According to DFT-HSE06, K3NaH4 (space group No. 65) has a calculated band gap of 4.06 eV.